DFT results

1. adsorbed (CH₃)₂NNH₂ on Rh(111) with preadsorbed N at 6.0 atoms/nm², slab area 1.01 × 10⁻¹⁴ cm² per cell: r²SCAN+rVV10//rev-vdW-DF2 (remark: the same calculation in rev-vdW-DF2 missed its lab check on clean surfaces; the layer has a lower arrangement that the search missed; the slab's lower magnetic state isn't used) adsorption energy (negative if bound) -2.01 eV, change in adsorption energy from the clean surface (positive if weaker) -0.02 eV
2. gas-phase ion-pair formation e⁻ + (SiMe2OMe)2O → CH3OSi(CH3)OSi(CH3)2OCH3⁺ (rearranged) + CH3⁻ + e⁻, parent molecule: 1,3-dimethoxytetramethyldisiloxane: ωB97M-V//ωB97X-D3(BJ) (remark: not checked against measurements) thermochemical threshold energy at 0 K 8.72 eV
3. Ta on Mo's site beside an adatom of H in free-standing monolayer 2H-MoSe2: r²SCAN+rVV10 + spin-orbit coupling (remark: the same atoms are lower as another defect; such values missed their lab check) transition level above valence band (0/-1) 1.57 eV, transition level below conduction band (0/-1) -0.11 eV, transition level relative to the vacuum level (0/-1) -3.91 eV
4. amorphous InGaZnO₄ with a surface OH density of 6.9 nm⁻², surface Ga atom (bonded to 4 O, and to O of the adsorbate; 2.3 Å below the adsorbate-free surface's top heavy atom) beside intact adsorbed iPrOH, coverage = 0.86/nm2: HSE06 ΔSCF on r²SCAN+rVV10 geometries (remark: its lab check passed, but had no case like this; one small patch, and a learned potential made the glass; the surface is metastable, as it has a lower form) core-level Ga 2p3/2 binding-energy shift (relative to the substrate's own line) 0.57 eV
5. amorphous WO3 with 4.1 OH per nm² (a model of tungsten's native oxide), reaction O-H* + MoO2Cl2 → O-MoO2Cl* + HCl at a full inhibitor layer of acetic acid (bound by AcOH + OH* → C2H3O2* + H2O; 3.4 per nm²), less one molecule per cell,, 1.46 nm² cell: ωB97M-V//r²SCAN+rVV10 (remark: not checked against measurements; one patch of a glass that a learned potential made) transition-state energy (relative to the separated reactants) 0.06 eV, activation barrier (from the adsorbed state) 0.91 eV, shift of the transition-state energy by the inhibitor (inhibited less uninhibited surface, each at its best site) 0.27 eV, reaction energy (from the separated reactants to the adsorbed products) -0.30 eV
6. an isolated pair of neutral La atoms, lowest electronic state found, head-on collision, by centre-of-mass energy: scalar-relativistic ωB97M-V (remark: not checked against measurements) distance of closest approach (at 1 eV) 2.136 Å, distance of closest approach (at 3 eV) 2.054 Å, distance of closest approach (at 10 eV) 1.878 Å, distance of closest approach (at 30 eV) 1.640 Å, distance of closest approach (at 100 eV) 1.332 Å, distance of closest approach (at 300 eV) 1.024 Å
7. Si₀.₅Ge₀.₅(100)-(2×1) with the dangling bond of every dimer atom saturated by one H, C atom (in C2H5Zn; bonded to 2 H, C and Zn) of reacted ZnEt2 (split into C2H5Zn (on Ge) and C2H5 (on Si)), coverage = 0.82/nm2: r²SCAN ΔSCF on r²SCAN+rVV10 geometries (remark: not checked against measurements; one random arrangement of the alloy; other products may be lower; a charge-transfer final state, so the main line may lie higher) core-level C 1s binding-energy shift (relative to C bonded to 2 H, C and Zn in gaseous ZnEt2) -0.87 eV, final-state (screening) part of the C 1s shift (relative to C bonded to 2 H, C and Zn in gaseous ZnEt2) -1.54 eV
8. gaseous GaCl, name: gallium monochloride: binary-encounter-Bethe (BEB) theory on Hartree-Fock orbitals with an ωB97M-V threshold (remark: not checked against measurements) total electron-impact ionization cross section at 70 eV 6.50 Å², total electron-impact ionization cross section at 100 eV 6.19 Å², total electron-impact ionization cross section at 200 eV 4.87 Å², total electron-impact ionization cross section at 500 eV 2.96 Å², total electron-impact ionization cross section at 1000 eV 1.86 Å²
9. (2×2) oxygen-covered Ru(0001) surface at 1/4 monolayer coverage in hcp sites, reaction WF6 → WF5* + F* (dissociative adsorption), slab model with a 1.01 nm² lateral cell: RPBE//r²SCAN+rVV10 (remark: not checked against measurements) adsorption energy before reaction (negative if bound) 0.54 eV, reaction energy (from the separated reactants to the product) 0.34 eV, reaction energy (from the separated reactants to the product, at the best site found) 0.16 eV
10. the reaction Ir(CH2CHCH2)(CO)3(g) + AlI3(g) + 1/2 H2(g) → IrAl(s) + CH3CHCH2(g) + 3 CO(g) + 3/2 I2(g): CCSD(T) with measured sublimation enthalpies and rev-vdW-DF2's formation energy of the solid reaction enthalpy at 298 K 2.06 eV
11. HfZrO4 [Pc], vacancy of O next to interstitial H, polar orthorhombic phase, Hf and Zr in alternate (001) planes, charge -2, spin 1/2, on the O site with 1 Hf and 2 Zr at a mean 2.11 Å, about C1 symmetry, nucleus: Zr with 1 H at 2.10 Å and 6 O at 2.10 to 2.75 Å, 3.17 Å from the atom with the most spin: HSE (remark: hardly checked against measurements for such a metal; the orbital term is left out, and may be large; the isotropic part lacks core polarization) axial ⁹¹Zr hyperfine coupling b (A∥ = a + 2b) -9.12 MHz
12. Fe-substituted polar orthorhombic ZrO₂ with Fe on 12.5% of cation sites and 3.12% of the O sites vacant to compensate it, zero stress, one Zr₂₈Fe₄O₆₂ special quasirandom structure (SQS): r²SCAN+rVV10 (remark: not checked against measurements) lattice constant a 5.260 Å, lattice constant b 5.045 Å, lattice constant c 5.080 Å
13. rock-salt MgO with 1 Be for Mg in 16 formula units, (001) film at +1% biaxial strain, space group Cm, pseudocubic axes a ≤ b: GGA-PBEsol (remark: the same calculation in r2SCAN+rVV10 missed its lab check; r2SCAN+rVV10 missed a lab check of how strain shifts anatase's soft mode) soft-mode frequency along a 357 cm-1, soft-mode frequency along b 357 cm-1, soft-mode frequency along c 392 cm-1, soft-mode share of the ionic permittivity along a 0.14, soft-mode share of the ionic permittivity along b 0.14, soft-mode share of the ionic permittivity along c 0.12
14. Si-I, (Ga_Si + Ga_Si) complex, charge -1, spin 1/2, about D3d symmetry, nucleus: Si with 4 Si at 2.35 to 2.36 Å, 7.61 Å from the atom with the most spin, mean of 6 alike: PBEsol on HSE06 geometries (remark: the isotropic part lacks core polarization) isotropic ²⁹Si hyperfine coupling a -2.56 MHz, axial ²⁹Si hyperfine coupling b (A∥ = a + 2b) -1.15 MHz
15. OH-terminated amorphous Al₂O₃ (7.2 OH nm⁻²), reaction O-H* + AlMe2(OiPr) → O-AlMe2* + iPrOH (AlMe2(OiPr) = isopropoxodimethylaluminium) at a full inhibitor layer of acetylacetone (enol) (bound by Hacac + OH* → C5H7O2* + H2O; 3.6 per nm²), 1.11 nm² of surface per supercell: optB88-vdW//r²SCAN+rVV10 (remark: not checked against measurements; one patch of a glass that a learned potential made; the slab has a lower form) transition-state energy (relative to the separated reactants) 0.50 eV, activation barrier (from the adsorbed state) 2.24 eV, shift of the transition-state energy by the inhibitor (inhibited less uninhibited surface, each at its best site) 2.91 eV, reaction energy (from the separated reactants to the adsorbed products) -0.72 eV, reaction energy (from the separated reactants to the separated products) -1.01 eV
16. WC-type TaN, diffusion of Ta-site Ga via Ta vacancies, path: the lowest for long-range travel within one plane: RPBE (remark: a rival form or path lies close; not checked against measurements) lowest principal value of the saddle's elastic dipole less the ground state's orientation average (positive if it expands the crystal) 3.8 eV, middle principal value of the saddle's elastic dipole less the ground state's orientation average (positive if it expands the crystal) 10.3 eV, highest principal value of the saddle's elastic dipole less the ground state's orientation average (positive if it expands the crystal) 11.7 eV
17. interstitial O₂ in an amorphous In–Ga–Zn oxide with atomic ratio In:Ga:Zn = 3:2:1, Fermi level at the CBM, referenced to gas-phase O₂: HISS (remark: a learned potential made the glass; not checked against measurements, and a related check on crystals missed; without dispersion) standard deviation over sites beside voids of the formation energy (charge 0) 0.41 eV, standard deviation over sites beside voids of the formation energy (charge -1) 0.34 eV, standard deviation over sites beside voids of the formation energy (charge -2) 0.41 eV
18. pristine (101) face of TiO₂ in the anatase structure, ordered monolayer of the amine C10H6F17N (R-NH2 → RNH2*, R = 1H,1H,2H,2H-perfluorodecyl), Γ = 3.45 molecules nm⁻², 2/cell: rev-vdW-DF2 (remark: this kind of calculation missed its lab check; such changes were mostly too negative) change in work function on coating (the step in the vacuum level, with no band bending) -0.98 eV
19. carbon-bridged OSG (SiCOH) with bridging CH₂:O = 1:3 (model Si₃₂C₁₆O₄₈H₃₂), reaction Si-C + H2 → Si-H + H-C of one molecule with one Si-C bond, for one 1.86 Å Si–C bond selected for low transition-state energy, attacked Si coordinated by 1 O and 3 C, leaving C by 2 H and 2 Si, at 99°, 107° and 132° to the breaking bond: PBE0-D3(BJ) on r²SCAN+rVV10 geometries (remark: the same calculation in r2SCAN+rVV10 missed its lab check on reaction energies; the glass is a bond-switching model) reaction energy (from the free gas and the empty glass, negative if favourable) 0.33 eV
20. cluster of 4 Ru atoms on the clean β-Si₃N₄(0001) surface, before reaction with the surface: r²SCAN+rVV10 (remark: this method missed its lab check; the surface is metastable, as it has a lower form) energy of the heaped or upright form less the flat-lying form 0.61 eV
21. Te-substituted Pca2₁ ZrO₂, 12.5% of cation sites, stress-free, one Zr₂₈Te₄O₆₄ SQS, monodomain, 1 = long axis, 3 = polarization direction with fluorite as the nonpolar reference: DFT-LDA (remark: not checked against measurements) elastic constant C11 366 GPa, elastic constant C22 351 GPa, elastic constant C33 344 GPa, elastic constant C23 128 GPa, elastic constant C13 125 GPa, elastic constant C12 162 GPa
22. Mn occupying a Cu site at the coincidence-site-lattice Σ5 (310)[001] symmetric tilt boundary in θ-CuAl₂, 1 solute atom per 0.91 nm²: RPBE (remark: not checked against measurements) segregation energy from a substitutional site in bulk CuAl2 (negative if bound) (most stable site) 0.02 eV
23. amorphous phase of In-Ga-Zn-O with 1:4:1 cation stoichiometry, O atom (bonded to 1 In and 2 Ga; 3.09 Å from the defect) at an O vacancy (charge +2; the missing O was bonded to 1 In and 2 Ga; nearest metals Ga at 2.6 Å, In at 2.7 Å, Ga at 3.1 Å, Ga at 3.3 Å and Zn at 3.4 Å): HSE06 on r²SCAN geometries (remark: such values missed their lab check; a learned potential made the glass; includes a lasting rearrangement of the glass) quadrupole coupling C_Q of ¹⁷O 6.41 MHz
24. single gas-phase pair of neutral Fe and Se atoms, lowest-lying state found, measured from the free-atom dissociation limit: scalar-relativistic Hartree-Fock (remark: not checked against measurements) interaction energy (0.6 Å apart) 798.1 eV, interaction energy (0.7 Å apart) 475.6 eV, interaction energy (0.8 Å apart) 287.9 eV, interaction energy (0.9 Å apart) 176.3 eV, interaction energy (1 Å apart) 109.6 eV, interaction energy (1.1 Å apart) 69.39 eV